## Ag3Cu2Rh4 [Immm]
LDA results
reflectance at 589 nm: 68.01 %
refractive index at 589 nm: 2.652
extinction coefficient at 589 nm: 4.452
refractive index at 193 nm: 1.002
extinction coefficient at 193 nm: 1.547

## Pt4LaSi [Cmmm]
OFR2 results
reflectance at 589 nm: 60.28 %
refractive index at 589 nm: 2.693
extinction coefficient at 589 nm: 3.672
refractive index at 193 nm: 1.798
extinction coefficient at 193 nm: 1.625

## Mg3Cd5Si4 [P-43m]
SCAN results
reflectance at 589 nm: 53.55 %
extinction coefficient at 589 nm: 2.410
extinction coefficient at 193 nm: 2.074

## MoTiHf6C6N2 [Imm2]
r2SCAN results
reflectance at 589 nm: 32.72 %
refractive index at 589 nm: 2.532
extinction coefficient at 589 nm: 1.606
refractive index at 193 nm: 2.202
extinction coefficient at 193 nm: 1.955

## Sn4Pb4Se2TeS5 [Pm]
PBEsol results
reflectance at 589 nm: 58.78 %
refractive index at 589 nm: 5.292
extinction coefficient at 589 nm: 3.429
refractive index at 193 nm: 1.085
extinction coefficient at 193 nm: 1.599

## HgTe [F-43m], Sb substituting for Hg, 25% Sb
PBEsol results
reflectance at 589 nm: 35.46 %
extinction coefficient at 193 nm: 1.838

## BaSi4O9 [P-6c2], indium replacing silicon (6-fold site), 1 in every 8 substituted
PBEsol results
reflectance at 589 nm: 5.442 %
refractive index at 589 nm: 1.604
extinction coefficient at 589 nm: 0.066
refractive index at 193 nm: 2.040
extinction coefficient at 193 nm: 0.195

## Al3PtTi2 [P6_3/mmc]
BEEF-vdW results
remark: doubtful
reflectance at 589 nm: 52.79 %
refractive index at 589 nm: 2.832
extinction coefficient at 589 nm: 3.051
refractive index at 193 nm: 1.269
extinction coefficient at 193 nm: 2.442

## Ge3Si2C [Cm]
N12 results
reflectance at 589 nm: 39.51 %
refractive index at 589 nm: 4.340
extinction coefficient at 589 nm: 0.430
refractive index at 193 nm: 1.123
extinction coefficient at 193 nm: 2.861

## InB4P3Sb2 [Cm]
rev-vdW-DF2 results
reflectance at 589 nm: 36.03 %
refractive index at 589 nm: 3.973
extinction coefficient at 589 nm: 0.336
refractive index at 193 nm: 1.605
extinction coefficient at 193 nm: 2.953

## AlLuY2N [P4/mmm]
PBEsol results
reflectance at 589 nm: 57.99 %
refractive index at 589 nm: 3.939
extinction coefficient at 589 nm: 3.621
refractive index at 193 nm: 1.259
extinction coefficient at 193 nm: 1.585

## Ca2CdO3 [P-3m1], Cl substituting for O (next to 3 Ca and 3 Cd), 1 in 12
PBEsol results
remark: doubtful: the moment doesn't fit the electron count, so bands are partly filled on this k-mesh
reflectance at 589 nm: 13.87 %
refractive index at 589 nm: 2.183
extinction coefficient at 589 nm: 0.087
refractive index at 193 nm: 2.188
extinction coefficient at 193 nm: 1.008

## delafossite AgAlO2 [R-3m], Te substituting for Ag, 25% Te
MS2 results
reflectance at 589 nm: 22.26 %
refractive index at 589 nm: 2.776
extinction coefficient at 589 nm: 0.158
refractive index at 193 nm: 1.559
extinction coefficient at 193 nm: 1.111

## thiospinel Rh2FeS4
PBEsol results
reflectance at 589 nm: 51.63 %
refractive index at 589 nm: 3.441
extinction coefficient at 589 nm: 2.955
refractive index at 193 nm: 1.782
extinction coefficient at 193 nm: 1.828

## InVO3 [R3c]
TM results
reflectance at 589 nm: 17.80 %
refractive index at 589 nm: 2.451
extinction coefficient at 589 nm: 0.129
refractive index at 193 nm: 2.115
extinction coefficient at 193 nm: 1.391

## C15 Co2Nb [Fd-3m], titanium replacing cobalt, 1 in every 16 substituted
PBEsol results
reflectance at 589 nm: 56.04 %
refractive index at 589 nm: 3.092
extinction coefficient at 589 nm: 3.375
refractive index at 193 nm: 0.970
extinction coefficient at 193 nm: 2.396